Formula	Symmetry	Case	Theory	Remark	Result
Ba2ScIrO6	Fm-3m	T = 300 K	DFT-r2SCAN	-	third- to second-order force ratio F_3/F_2 in percent at classical thermal displacements 14; percent of heat-carrying phonon scattering due to four-phonon processes 6; coherences' conductivity κ_C as a percentage of total lattice thermal conductivity 3
Ca2TaN3	Cmc21	-	DFT-r2SCAN	-	single-axis rms displacement u_rms (Ca, 0 K) 0.046 Å; single-axis rms displacement u_rms (Ta, 0 K) 0.028 Å; single-axis rms displacement u_rms (N, 0 K) 0.056 Å
cesium hydrosulfide	I4/m	hole-type charge carriers	r2SCAN + spin-orbit coupling	-	Seebeck coefficient (1e+18 cm⁻³ doping, 600 K) 756 μV/K; Seebeck coefficient (1e+19 cm⁻³ doping, 600 K) 558 μV/K; Seebeck coefficient (1e+20 cm⁻³ doping, 600 K) 364 μV/K; Seebeck coefficient (1e+21 cm⁻³ doping, 600 K) 194 μV/K
wurtz-stannite Li2CdSnS4	-	-	DFT-r2SCAN	signs depend on the cell's orientation	linear electrooptic coefficient r33 (electronic only) 2.15 pm/V; linear electrooptic coefficient r23 (electronic only) -1.18 pm/V; linear electrooptic coefficient r51 (electronic only) -0.75 pm/V; linear electrooptic coefficient r42 (electronic only) -1.10 pm/V; linear electrooptic coefficient r13 (electronic only) -0.73 pm/V